Simulation summary

ditantalum carbide (P-3m1, trigonal), vacancy-mediated Na diffusion, Ta-site species + V_Ta pair, chemical-potential range cut off by elemental precipitation or spontaneous vacancies, stability against other compounds not imposed | optB86b-vdW on r2SCAN geometries (remark: the same calculation in r2SCAN missed its lab check; diffusion in real samples may be far faster) | activation energy of diffusion with equilibrium vacancies (Ta-rich): 8.05 eV | activation energy of diffusion with equilibrium vacancies (C-rich): 7.06 eV
a-InGaO (In:Ga = 1:1), O atom (neighbours Ga at 1.89 Å (which has 5 O), Ga at 2.00 Å (5 O), In at 2.18 Å (7 O), In at 2.29 Å (6 O)), defect-free, melt-quenched sample 8 | HSE06 ΔSCF on r2SCAN geometries (remark: not checked against measurements; a learned potential made the glass) | core-level O 1s binding-energy shift (relative to its element's mean in the defect-free film): -0.13 eV
ordered In0.75Al0.25As (P-43m, cubic), interstitial Pd atom, alloy with an ordered atomic arrangement | DD-RSH-CAM (remark: a lower state may be missing; this method missed its lab check on levels) | zero phonon line (electron capture at charge +1): 0.99 eV | relaxation energy (electron capture at charge +1): 0.17 eV | mean phonon energy (electron capture at charge +1): 23 meV | classical barrier to nonradiative capture (electron capture at charge +1): 1.00 eV | emission peak if radiative (electron capture at charge +1): 0.82 eV | emission width at 300 K (electron capture at charge +1): 0.23 eV
reaction SiCl2F2* → SiCl2F* + F* on Ru/Si-terminated CsCl-type RuSi(110) precovered with 12.3 F per nm², A = 0.97 nm² | harmonic transition-state theory on optB88-vdW//rev-vdW-DF2 (remark: the same calculation in rev-vdW-DF2 missed its lab check on clean surfaces' barriers; the surface itself rearranges; the layer rearranges into a lower form than its reference; the layer has a lower arrangement that the search missed; counts from the reactant's rearranged layer; may include a further rebuilding of the surface; only an estimate, as no saddle converged) | log10 of the forward rate constant in s⁻¹ (200 °C): -13.8 | log10 of the forward rate constant in s⁻¹ (300 °C): -9.5 | log10 of the forward rate constant in s⁻¹ (400 °C): -6.5
near-interface Ge dangling bond with three Ge back-bonds at HfO2/Ge(001), 0.7 Å into the Ge from interface 2, the lower (001) face of Ge against HfO2, total charge 0, reaction: Ge-H + H′2 → Ge-H′ + HH′ | r2SCAN meta-GGA (remark: one path at one site in one model; an end point may not be fully relaxed; more than one step, with one saddle converged; the path dips below its start; only H's modes are counted; not checked against measurements) | zero-point correction to the forward barrier (with hydrogen): 0.002 eV | zero-point correction to the forward barrier (with deuterium): 0.001 eV | zero-point correction to the reverse barrier (with hydrogen): -0.005 eV | zero-point correction to the reverse barrier (with deuterium): -0.003 eV | zero-point correction to the reaction energy (with hydrogen): 0.006 eV | zero-point correction to the reaction energy (with deuterium): 0.004 eV
perovskite BaTiO3 with 1 Na for Ba and 1 F for O in 8 formula units, lowest arrangement found, stress-free, space group P1, pseudocubic axes a ≤ b ≤ c, single domain at 0 K and fixed strain | DFT (PBEsol) (remark: the same calculation in r2SCAN+rVV10 missed its lab check; a very soft mode makes the permittivity uncertain along one axis; functionals disagree over twofold along one direction; functionals give different space groups; the cell is polar, so this may be a frozen ferroelectric's response) | lowest principal static permittivity: 30.0 | middle principal static permittivity: 53.4 | highest principal static permittivity: 640
polar orthorhombic hafnium dioxide (Pca2_1, orthorhombic), Lu atom occupying a Hf lattice site, charge +1, spin 1, about C1 symmetry, nucleus: O with 2 Hf at 2.02 to 2.13 Å and 1 Lu at 2.39 Å, 2.96 Å from the atom with the most spin | HSE06 hybrid DFT (remark: a lower, rearranged state exists; the electron may be partly the host's own) | net p spin on the atom (in its PAW sphere): 0.341 electrons
Cl-covered Ge(001)-2×1, reaction GeCl2(g) + Cl* → GeCl3* (insertion in a surface bond) at a surface Ge atom, 2.56 nm² cell | transition-state theory on ωB97M-V//r2SCAN+rVV10 (remark: not checked against measurements) | log10 of the rate of crossing the barrier in s⁻¹ (from the gas at 1 Torr, per free site, 300 °C): -3.2 | log10 of the rate of crossing the barrier in s⁻¹ (from the gas at 1 Torr, per free site, 400 °C): -2.6 | log10 of the rate of crossing the barrier in s⁻¹ (from the gas at 1 Torr, per free site, 500 °C): -2.1 | log10 of the rate constant of crossing the barrier in s⁻¹ (from the adsorbed state, 300 °C): 5.3 | log10 of the rate constant of crossing the barrier in s⁻¹ (from the adsorbed state, 400 °C): 6.3 | log10 of the rate constant of crossing the barrier in s⁻¹ (from the adsorbed state, 500 °C): 7.0
La-substituted, O-deficient nonpolar orthorhombic HfO2 (Pbcn), with La on 6.25% of the cation sites, compensating vacancies on 1.56% and uncompensated vacancies on 3.12% of the O sites, σ = 0, single SQS configuration, Hf30La2O61 | DFT (PBEsol) (remark: not checked against measurements; an electronic state is unsure) | shortest edge of the pseudocubic cell: 4.956 Å | middle edge of the pseudocubic cell: 5.204 Å | longest edge of the pseudocubic cell: 5.673 Å
gas-phase addition MoO2Cl2 + SiH3N(CH3)2 → MoO(N(CH3)2)(SiH3O)Cl2 | ωB97M-V//ωB97X-D3(BJ) | Eckart tunneling factor at the highest transition state (100 °C): 1 | Eckart tunneling factor at the highest transition state (200 °C): 1 | Eckart tunneling factor at the highest transition state (300 °C): 1 | Eckart tunneling factor at the highest transition state (400 °C): 1
RhSi (Pnma), Ar trapped at a vacancy of Si, Ar next to 6 Rh and 4 Si | RPBE on rescaled r2SCAN geometries (remark: not checked against measurements; the small cell strains the interstitial, raising its energy) | binding energy of interstitial Ar to the vacancy (positive if they attract, without zero-point energy): 4.32 eV | binding energy of interstitial Ar to the vacancy (positive if they attract, with zero-point energy from r2SCAN): 4.33 eV
copper (Fm-3m, cubic), randomly distributed Co_Cu substitutional defects, 2.9 for every 100 sites of the host lattice, starting from ferromagnetic order, stationary atoms, mean over transport directions, conductivities of both spins summed | r2SCAN + Kubo-Greenwood on PBEsol geometries (remark: over 15% unsure, as the sampled cells differ; spin mixing could raise it severalfold; functionals differ widely on it; a cell was relaxed with other moments than it ended with; this functional tends to overestimate metals' moments) | residual resistivity: 0.36 μΩ cm | residual resistivity per defect concentration: 0.12 μΩ cm per % of sites
aluminium arsenide, interstitial Mn atom | r2SCAN with HSE06 band edges (remark: a lower state may be missing; such peaks were too low in GaN) | emission peak if radiative (hole capture at charge +1): 0.92 eV
clean RuAl(110) surface, ordered monolayer of the thiol C7H8S (R-SH → RS* + ½ H2, R = benzyl), packing density 3.99 molecules/nm², 2 per supercell | rev-vdW-DF2 (remark: r2SCAN+rVV10's magnetism here may be an artefact) | mean number of bonds to the surface: 2 per molecule | mean bond length from the molecule's S to the surface's Ru: 2.33 Å
α-cristobalite SiO2(101) bearing 2.4 trimethylsiloxy groups and 2.4 OH per nm², one impact of a neutral 50 eV Ar atom, incident along the normal, on a line that passes 1.79 Å from H 0.4 Å above the top and 1.19 Å from H 0.1 Å below the top, slab at 0 K, depths below the host's highest atom, negative above it | r2SCAN molecular dynamics (remark: one trajectory, not a mean) | kinetic energy of the projectile (at 0.8 fs): 50.02 eV | kinetic energy of the projectile (at 5 fs): 49.91 eV | kinetic energy of the projectile (at 9.2 fs): 49.36 eV | kinetic energy of the projectile (at 13.4 fs): 47.77 eV | kinetic energy of the projectile (at 17.7 fs): 45.53 eV | kinetic energy of the projectile (at 22 fs): 44.44 eV
vacancy-compensated Y-doped Pca2₁ HfO2, Y on 6.25% of cation sites and vacancies on 1.56% of O sites, Hf30Y2O63 SQS supercell, one configuration, matched to the polar phase's (001) plane at +3% biaxial strain, own lowest-energy orientation | HSE06 on r2SCAN+rVV10 geometries (remark: not checked against measurements) | highest filled level relative to the polar Pca21 film's (aligned at the anions): -0.03 eV | lowest empty level relative to the polar Pca21 film's (aligned at the anions): 0.05 eV
ordered Ga0.5Al0.5Sb (P-4m2, tetragonal), Ge atom occupying an Al lattice site, alloy with an ordered atomic arrangement | HSE06 + a hydrogenic model with r2SCAN's band mass (remark: spin-orbit coupling matters here, and is left out; not converged with the cell's size; this method missed its lab check) | transition level above valence band (+1/0): 1.08 eV | transition level below conduction band (+1/0): 0.01 eV
C-type yttrium(III) oxide, Ni atom occupying an Y lattice site, Y site with O coordination number 6 and average bond distance 2.28 Å, supercell moment 2 μB for charge -1, 1 μB for charge -2, metastable atomic arrangement for charge -2 | DD-r2SCAN (remark: a real capture probably passes through an excited state; one vibration describes it poorly; the host also self-traps holes; from an extrapolated curve; such barriers missed their lab check, and real ones can be far lower) | Marcus capture barrier (hole capture at charge -2): 2.05 eV
α-Al2O3 (R-3c), Ga on Al's site next to Ge on Al's site, charge 0, spin 1/2, about C3 symmetry, nucleus: Ge with 6 O at 1.97 to 2.12 Å, part of the defect and with the most spin | DD-PBE0 on HSE06 geometries (remark: this charge is never the stable one; the isotropic part lacks core polarization) | isotropic ⁷³Ge hyperfine coupling a: -1689 MHz | axial ⁷³Ge hyperfine coupling b (A∥ = a + 2b): -0.55 MHz
interstitial H near the interface of Si2N2O on Si(001), 0.8 Å into the amorphous Si2N2O from interface 1, bonded to 1 Si at charge +1, bonded to 1 Si at charge -1, Fermi level at the VBM of Si, against H2 molecules | HISS (remark: one site in one model; includes a wider rearrangement of the stack; not checked against measurements) | formation energy (charge +1): -0.47 eV | formation energy (charge 0): 0.36 eV
amorphous oxide with a metal composition of In:Ga:Zn = 2:3:1, Zn atom (bonded to 4 O; 3.28 Å from the defect) at an O vacancy holding one H (charge +1; as H on metal; the missing O was bonded to 2 Ga and 1 Zn; nearest metals Ga at 1.7 Å, Ga at 1.7 Å, Zn at 2.6 Å, Ga at 3.5 Å and Zn at 3.5 Å) | LAK on r2SCAN geometries (remark: such values missed their lab check; a learned potential made the glass; includes a lasting rearrangement of the glass) | quadrupole coupling C_Q of ⁶⁷Zn: 14.7 MHz
As2Se3 (C2/m), interstitial Mn | r2SCAN+rVV10 | distance from the Mn atom to its nearest neighbour, Se (charge +2): 2.64 Å | distance from the Mn atom to its nearest neighbour, Se (charge -1): 2.39 Å
freestanding (010)-oriented ZrO2 thin film 6 cation layers thick, cut from the ferroelectric orthorhombic Pca2_1 phase, P ∥ c, 2 NH3(ads) per face, 27 Å² cell | PBEsol on r2SCAN+rVV10 geometries (remark: not checked against measurements) | surface energy (mean of both faces, relative to the crystal and free NH3 at 0 K): 0.31 J/m2 | energy relative to the bulk monoclinic (P21/c) phase and free NH3 at 0 K: 138.5 meV per cation
Mo(100) + 15.2 Br/nm² (adsorbed on the bare surface), removal of one surface atom as MoBr2(g), cell area 0.79 nm² | r2SCAN+rVV10 (remark: not checked against measurements; a rebuilt layer, which a real surface needn't reach; an upper bound; r2SCAN+rVV10's magnetism here may be an artefact) | removal energy (at the easiest site found, with any ligands taken from the surface): 3.34 eV
wet-etch step in which aqueous HF2⁻ breaks the Sn-O bond of the SnO2 cluster model Sn(OH)2F-OSn(OH)3, 3 additional explicit H₂O, etchant at 1 mol L⁻¹, path starting with binding of the new group at the metal center | ωB97M-V/SMD//B3LYP-D4 (remark: this method missed its lab check; the change with temperature is unreliable; the metal has fewer neighbors than in many solids, so may react far more easily than its film; the metal may hold too few waters; ωB97M-V's barriers on metals are below measured ones; forms with a further bridge, which can be much lower, were left out) | Gibbs energy barrier at 80 °C (largest rise from the reactants or any minimum reached first): 77.7 kJ/mol | log10 of the Eyring rate per bond in s⁻¹ (80 °C, 1 mol/L of etchant): 1.4
GeSe in non-crystalline form, reaction Ge-Ge + H2 → Ge-H + H-Ge of one molecule with one Ge-Ge bond, single site chosen for a low-energy TS: bond length 2.7 Å, Ge under attack bound to 3 Se and 1 Ge, departing Ge bound to 2 Se and 2 Ge with angles of 101°, 113° and 127° to that bond | PBE0-D3(BJ) on r2SCAN+rVV10 geometries (remark: the same calculation in r2SCAN+rVV10 missed its lab check on reaction energies; a learned potential made the glass; other bonds change too) | reaction energy (from the free gas and the empty glass, negative if favourable): 0.29 eV
β-gallia (C2/m, monoclinic), defect pair of a Be atom occupying a Ga lattice site and a Fe atom occupying a Ga lattice site, S = 5/2 center of charge -1 and roughly C1 symmetry, on one Ga site coordinated by 4 O at 1.84 Å on average and another by 6 O at 2.00 Å on average | DD-PBE0 on HSE06 geometries | net spin on all the Be atoms: 0.01 electrons | net spin on all the Fe atoms: 4.30 electrons | net spin on all the Ga atoms: 0.03 electrons | net spin on all the O atoms: 0.67 electrons
the aqueous cleavage of the Si-O bond of Si(OH)3-OSi(CH3)3 (a cluster model of a silylated oxide or low-k film) by water, 3 further explicit waters, in pure water, associative path | ωB97M-V/C-PCM//B3LYP-D4 (remark: this method missed its lab check; the change with temperature is unreliable) | log10 of the Eyring rate per bond in s⁻¹ (80 °C, in pure water): -4.7 | log10 of the Eyring rate per bond in s⁻¹ (160 °C, in pure water): -3.4
indium gallium zinc oxide (P2/m, monoclinic), defect pair of a vacancy on the In sublattice and an interstitial H atom, cation-ordered model, 6-fold O-coordinated In site, mean neighbour distance 2.19 Å, spin moment 1 μB at charge -1 and 0 μB at charge -2 | DD-r2SCAN (remark: from an extrapolated curve; such barriers missed their lab check, and real ones can be far lower) | classical capture barrier from the configuration-coordinate curves (hole capture at charge -2): 0.16 eV
amorphous Zn2SiO4, reaction Si-O + NH3 → Si-NH2 + H-O of one molecule with one Si-O bond, at one 1.63 Å bond picked as typical, with the attacked Si bonded to 4 O, and the leaving O to 1 Si and 2 Zn at angles of 124° and 129° to the bond | transition-state theory on r2SCAN+rVV10 (remark: not checked against measurements; a learned potential made the glass; other bonds change too; may be several orders of magnitude too high; the search is unsure in glasses with a metal; the attacked bond doesn't fully break; counted from a lower form of the glass; no tunnelling or back reaction) | log10 of the rate per bond in s⁻¹ (in equilibrium with the gas at 1 bar, 25 °C): -27.4
TiN(111)/Hf0.5Zr0.5O2 (orthorhombic)/TiN(111) + 5.6 O/nm², O atom (bonded to 2 Hf at 2.10 to 2.29 Å and 3 Ti at 2.14 to 2.40 Å; 3.3 Å from the defect's centre; 1.5 Å outside the electrode's outer plane that the polarization points towards) at F on O's site (3.8 Å into the orthorhombic Hf0.5Zr0.5O2 from the electrode's outer plane that the polarization points towards) in a stack | LAK ΔSCF on r2SCAN geometries (remark: atoms' shifts narrowly missed their lab check; one small model of the interface; the oxide has a head-to-head domain wall; the shift's zero is unsure by a few tenths of an eV) | core-level O 1s binding-energy shift (relative to the mean line 3 to 5.5 Å from the metal in the orthorhombic Hf0.5Zr0.5O2 without the defect): 0.26 eV
amorphous In-Ga-Zn oxide (In:Ga:Zn = 5:1:6), Zn atom (bonded to 4 O at 1.88 to 2.08 Å), defect-free, quenched sample 5 | r2SCAN meta-GGA (remark: such values missed their lab check; a learned potential made the glass) | quadrupole coupling C_Q of ⁶⁷Zn: -21.6 MHz | field-gradient asymmetry η: 0.77